Simulation summary

With HSE06, we obtain for BaYAgSe3 (Cmcm) a computed smallest valence-to-conduction band separation at the same k-point of 2.40 eV and a computed Eg (with SOC) of 2.00 eV.
Calculations on CuRhSr (Imma, #74) with r2SCAN yield a rigidity modulus of 33 GPa and a Young's modulus of 89 GPa.
With evGW0, we obtain for SnCd2SiP4 (I-4, #82) a computed VBM–CBM gap of 2.04 eV.
Calculations on the (20-1) WPb2O5 surface (C2/m, #12) with r2SCAN+rVV10 yield an E_surf of 0.53 J/m2.
With r2SCAN, we obtain for MgCu2-type Ni2Sc an average vacancy-set energy of 1.57 eV.
Calculations on the (102) melilite-type CoCa2Si2O7 surface with r2SCAN yield an E_surf of 1.07 J/m2.
With r2SCAN, against HSE06's band edges, we obtain for iron at an interstitial site in AlGaCu2S4 (I-4, #82) an EC − ED of 1.04 eV and an ionization energy of the deepest defect level, measured from the nearer band edge of 1.04 eV.
Calculations on AlNiTa (Amm2, #38) with r2SCAN (remark: the magnetic order is undecided) yield a largest atomic magnetic moment of 0.43 μ_B, a volume magnetization μ0M of 0.00 T, an absolute spin polarisation at the Fermi level of 0.00 % and an E(lowest non-FM order) − E(FM) of 0.0 meV per magnetic atom.